Calculations on a B dopant on a C site (site 1 of 2) in Si₇C (Cm) (25% B doping) with DFT (r2SCAN) yield a lattice parameter a of 13.71 Å, a unit-cell parameter b of 3.623 Å, a unit-cell parameter c of 12.64 Å, an avg. dopant–NN distance (4 neighbors) of 2.090 Å and a ΔV/V (per-atom volumes) of 0.735 %.

With DFT (PBEsol), we obtain for a B dopant on a N site (site 1 of 2) in Hf₄CN₂ (I4̄m2) (sublattice concentration 1/10) a ΔE_sub of 2.85 eV.

With WC, we obtain for beta-Ta₂N a DOS near EF (about ±0.4 eV) of 0.374 states/eV per atom.

Calculations on Y₂Rh₂Zn (Immm) with OFR2 (remark: doubtful: it includes the strain energy of another functional's geometry) yield an E_form of -0.77 eV atom⁻¹.

Calculations on BaMg₂S₃ (Immm) with hybrid DFT (HSE06) yield an electron effective mass of 0.44 m0.

Calculations on a Pt dopant on a Rh site (site 3 of 3) in Ru₅Rh₃Co₄ (P3m1) (11.1% Pt doping) with DFT (r2SCAN) yield a DOS near EF (about ±0.4 eV) of 0.982 states/eV per atom, a spin polarization near EF of -15.49 %, a M_tot per cell of 23.01 μ_B and a largest local magnetic moment (spin contribution) of 2.059 μ_B.

Calculations on a neutral Mn-site vacancy (next to 8 Al and 6 Mn) in Mn₃FeAl₄ (P4/mmm) (32-atom simulation cell) with vdW-DF-cx yield a DOS near EF (about ±0.4 eV) of 0.876 states/eV per atom, a spin polarization near EF of -41.71 %, a M_tot per cell of 22.95 μ_B and a largest local magnetic moment (spin contribution) of 2.160 μ_B.

With DFT (PBEsol), we obtain for Ga₅Al₂N₅AsP (Cm) a theoretical bandgap of 0.00 eV.

With N12, we obtain for ordered Cd₀.₂₅Hg₀.₂₅Zn₀.₅Te (R3m) a theoretical largest energy gap near the Fermi level of 0.201 eV and a theoretical gap between the highest occupied and lowest unoccupied levels of 0.201 eV.

Calculations on a Cd dopant on an Ag site in KAgSe (P4/nmm) (sublattice concentration 1/8) with DFT (PBEsol) yield a ΔE_sub of 0.26 eV.

With HSE06+D3, we obtain for CdBr2 (R-3m) a theoretical bandgap of 4.08 eV.

Calculations on a (100) thin film of Au₃Ag₈ (~9 Å slab cut parallel to the {510} planes of the cubic parent structure) with DFT (r2SCAN) yield a theoretical bandgap of 0.00 eV.